Task: estimate the DFT (PBEsol) result for the (11-20) surface of Sc2OSSe (P63mc) (7.1 Å film).
Answer: ionization energy 5.06 eV

Q: What does DFT (PBE) give for a Si-on-Ge substitution (Si(Ge)) (site 1 of 2) in tetragonal YGe2NbO8 (I-4, No. 82) (1 out of 4) (remark: doubtful: it includes the strain energy of another functional's geometry)?
A: The substitution energy is -2.99 eV.

Q: What does DFT (PBEsol) give for the (110) surface of CoRuGeSi (P4mm) (8.8 Å film)?
A: The theoretical band gap is 0.00 eV.

Task: estimate the r2SCAN meta-GGA result for a Cl-on-Se substitution (Cl(Se)) (next to 3 Ga) in trigonal ScInGa2Se6 (P-3m1, No. 164) (1 out of 18).
Answer: lattice constant a 3.981 Å, lattice constant c 18.16 Å, mean distance from the doped site to its 3 nearest neighbours 2.520 Å and change in volume per atom 0.207 %

Q: What does DFT (PBEsol) give for MgAl4 (P-1)?
A: The density of states within about 0.2 eV of the Fermi level is 0.380 states/eV per atom.

Task: estimate the rev-vdW-DF2 result for a neutral S-on-W antisite (S(W)) (next to 6 S) in hexagonal WSSe (P-6m2, No. 187) (simulation box of 24 atoms).
Answer: mean outward shift of the defect site's first shell of neighbours 0.043 Å and largest shift of a host atom 0.073 Å

Q: What does r2SCAN meta-GGA give for a neutral Ni monovacancy (V(Ni)) in B2 NiAl (simulation box of 32 atoms)?
A: The mean outward shift of the defect site's first shell of neighbours is -0.043 Å and the largest shift of a host atom is 0.043 Å.

Q: What does AM05 give for trigonal MgZn2Cd3O6 (P3m1, No. 156) (remark: doubtful: the gap is so narrow that the bands may be inverted)?
A: The hole mass (harmonic mean over directions) is 0.265 m_e.

Task: estimate the DFT (PBE) result for monoclinic HfZr2N2 (P2/m, No. 10).
Answer: formation energy -1.46 eV per atom

Q: What does DFT (PBE) give for a neutral O monovacancy (V(O)) (site 1 of 4) in orthorhombic Ba2LaCu2TlO7 (Pmm2, No. 25) (simulation box of 26 atoms)?
A: The density of states within about 0.4 eV of the Fermi level is 0.125 states/eV per atom.

Experiment gives Cu (Fm-3m) a mean surface energy of 1.65 J/m² (solid-vapour).
Task: estimate the r²SCAN+rVV10 result for the (001) surface plane of fcc Cu (film thickness 7.1 Å) (remark: doubtful: it includes the strain energy of another functional's geometry).
Answer: surface energy 2.00 J/m²

Task: estimate the DFT-LDA result for the (11-20) surface of CdZnSe2 (R3m) (4.1 Å film).
Answer: surface energy 0.38 J/m²

Task: estimate the r²SCAN+D3(BJ) result for a sheet of hexagonal ordered In0.5Ga0.5Te (P63mc, No. 186) (3L).
Answer: mean distance to the nearest neighbour 2.683 Å, height between the outermost atoms 22.79 Å and mean spacing of the layers 8.762 Å

Task: estimate the DFT (PBEsol) result for Pb2TeS (P4/mmm) (remark: doubtful: the cell and its end members may not have kept one structure).
Answer: energy of mixing from PbS and PbTe in the Fm-3m structure 90.71 meV/atom

Task: estimate the DFT (PBEsol) result for cubic ordered ZnSe0.75S0.25 (P-43m, No. 215).
Answer: mean electronic relative permittivity 7.077, long-wavelength refractive index (mean over directions) 2.660 and birefringence (extraordinary less ordinary index) 0.000

Task: estimate the DFT (PBE) result for the (010) surface plane of orthorhombic Mg2CdO3 (Immm, No. 71) (film thickness 6.7 Å).
Answer: ionization energy 4.98 eV

Task: estimate the r2SCAN meta-GGA result for the (100) surface plane of tetragonal NbNiAl2 (I-4m2, No. 119) (film thickness 3.8 Å) (remark: doubtful: it includes the strain energy of another functional's geometry).
Answer: surface energy 1.83 J/m²

Q: What does HSE06@PBE give for the (010) surface plane of gamma-Y2Si2O7 (P21/c, No. 14) (film thickness 10.8 Å)?
A: The ionization energy is 7.83 eV.

Task: estimate the r²SCAN+D3(BJ)-ATM result for a Sr-on-Y substitution (Sr(Y)) in trigonal MgYAg (P31m, No. 157) (1 out of 9) (remark: doubtful: it includes the strain energy of another functional's geometry).
Answer: substitution energy 0.49 eV

Task: estimate the DFT-LDA result for a neutral In vacancy (site 1 of 2) in In2GaSb3 (P3m1) (24-atom cell, from the pure elements).
Answer: formation energy 2.17 eV

Task: estimate the PBE+D3(BJ) result for cubic ordered Zn0.25Cd0.75O (Pm-3m, No. 221) (remark: doubtful: it includes the strain energy of another functional's geometry).
Answer: formation energy -1.05 eV per atom

Task: estimate the PW91 result for the (11-20) surface plane of hexagonal SrPtAs (P63/mmc, No. 194) (film thickness 6.4 Å).
Answer: density of states within about 0.4 eV of the Fermi level 0.878 states/eV per atom

As measured, bulk C (diamond, Fd-3m) has a smallest direct gap of 7.3 eV (298 K).
Q: What does HSE06@PBE give for the (0001) surface plane of lonsdaleite (C) (film thickness: 10.4 Å, termination: H)?
A: The theoretical smallest direct gap is 3.096 eV.

Q: What does HSE06@PBE give for the (010) surface of SnSi2Ge3 (Imm2) (6.1 Å film, hydrogen-capped)?
A: The ionization energy is 4.58 eV.

Measurements on Al0.4Ga0.6Sb (alloy, F-43m) find a band gap of 1.16 eV (300 K, cast ingot, p-type 8.6e17 to 2.8e18 cm-3, optical).
Q: What does DFT (PBE) give for the (11-20) surface of Ga3Al2Sb5 (R3m) (4.4 Å film)?
A: The theoretical band gap is 1.11 eV.

Task: estimate the LAK result for monoclinic HfTaSi4 (C2/m, No. 12) (remark: doubtful: it includes the strain energy of another functional's geometry).
Answer: formation energy -0.28 eV per atom

In experiments on NaF (Fm-3m), a = 4.62 Å (cubic) and the density is 2.804 g/cm³ (cubic, single crystal, 300 K).
Q: What does DFT (PBE) give for rock-salt NaF (Fm-3m)?
A: The lattice constant a is 4.696 Å, the density is 2.693 g/cm³, the mean distance to the nearest neighbour is 2.348 Å and the mean distance from F to its 6 nearest neighbours is 2.348 Å.

Task: estimate the DFT (PBEsol) result for orthorhombic TiIrO4 (Cmmm, No. 65).
Answer: bulk modulus 261 GPa

Task: estimate the DFT (PBE) result for a Sn-on-Al substitution (Sn(Al)) in rhombohedral ScAlIn2O6 (R3, No. 146) (1 out of 4) (remark: doubtful: it includes the strain energy of another functional's geometry).
Answer: substitution energy 4.81 eV

Task: estimate the LDA (VWN) result for the (001) surface of rock-salt HfN (Fm-3m) (6.8 Å film).
Answer: density of states within about 0.2 eV of the Fermi level 0.321 states/eV per atom

Q: What does DFT (PBE) give for the (001) surface plane of monoclinic YNbO4 (P2/c, No. 13) (film thickness 5.3 Å)?
A: The surface energy is 0.75 J/m².

Task: estimate the HSE06 hybrid DFT result for a sheet of SnPt2S2Te3Se (remark: doubtful: it includes the strain energy of another functional's geometry).
Answer: energy of mixing from SnPt2S2Se4 and SnPt2S2Te4 as such sheets 3.851 meV/atom